ZrCdAg2S4 (I-42m), (100) biaxial strain, ε = -1.5%
functional: HSE06
calculated minimum direct energy gap: 2.518 eV
strain energy: 1.372 meV per atom
half-trace of the in-plane stress tensor (compression negative): -0.586 GPa

ordered Mg0.75Hg0.25Se (R-3m)
functional: HSE06
calculated minimum direct energy gap: 1.328 eV

Mg4KSb3 (R-3m), (0001) biaxial strain, ε = +3%
functional: evGW0@r²SCAN
calculated minimum direct energy gap: 1.476 eV

ordered InSe0.5S0.5 (Cm), ε_[010] = +2%, uniaxial
functional: LDA
calculated minimum direct energy gap: 1.134 eV

Ca4N2HBr (R-3m)
functional: PBEsol
calculated minimum direct energy gap: 2.208 eV

lanthanum orthoantimonate (I4_1/a)
functional: PBEsol
calculated minimum direct energy gap: 2.735 eV

YCsSe2 (P-3m1)
functional: RS-DDH
calculated minimum direct energy gap: 3.215 eV

cadmium metatantalate (Imm2), fixed ZnTa2O6 cell
functional: LDA
calculated minimum direct energy gap: 2.938 eV

Cd8S6SeTe (R3m), uniaxial [0001] strain of +2%, laterally clamped
functional: r²SCAN50
calculated minimum direct energy gap: 2.705 eV
strain energy: 3.282 meV per atom
stress along the uniaxial loading direction (positive for tension): 1.975 GPa

AgK2I2Br (Immm)
functional: HSE06
calculated minimum direct energy gap: 3.492 eV

Al2BP3 (P3m1), uniaxial [0001] strain of +3%, laterally clamped
functional: HSE06
calculated minimum direct energy gap: 2.138 eV

ordered Ba0.25Ca0.75Se (P4/mmm), external pressure of 2 GPa
functional: DD-RSH-CAM
calculated minimum direct energy gap: 3.368 eV